DFT results

With PBEsol, we obtain for the Σ9 (552)/(-1-12)[1-10] asymmetric tilt grain boundary in CsCl-type IrAl (remark: not checked against measurements) a GB energy of 1.602 J m⁻².
With RPBE, we obtain for the (102)[010] symmetric tilt grain boundary in θ-CuAl2 (remark: not checked against measurements; sensitive to the k-points) a GB energy of 0.310 J m⁻².
With PBEsol, we obtain for the Σ17 (530)[001] symmetric tilt grain boundary in C11b MoSi2 (remark: not checked against measurements) a GB energy of 1.741 J m⁻².
Calculations on the Σ25 (430)[001] symmetric tilt grain boundary in bcc Nb with RPBE (remark: the same calculation in r2SCAN missed its lab check; may depend on the cell's size) yield a GB energy of 0.701 J m⁻².
With r²SCAN, we obtain for the Σ33 (225)[1-10] symmetric tilt grain boundary in fcc Au (remark: this method missed its lab check; may include another fault beside the boundary; a lower structure may exist; may depend on the cell's size) a GB energy of 0.259 J m⁻² and an area-normalized excess volume of 0.17 Å.
With r²SCAN, we obtain for the twin boundary on the (1̄11) plane of β-Ga₂O₃ (remark: not checked against measurements) a GB energy of 1.125 J m⁻² and a BFV (boundary free volume per unit area) of 0.66 Å.
Calculations on the Σ21 (4-21)[11-2] symmetric tilt grain boundary in bcc Mo with PBEsol (remark: the same calculation in r2SCAN missed its lab check) yield a GB energy of 2.127 J m⁻².
With RPBE, we obtain for Sigma-3 (557̄)/(1̄1̄3)[11̄0] asymmetric tilt grain boundary in face-centered cubic Ag (remark: the same calculation in r2SCAN missed its lab check; may depend on the cell's size) a GB energy of 0.298 J m⁻².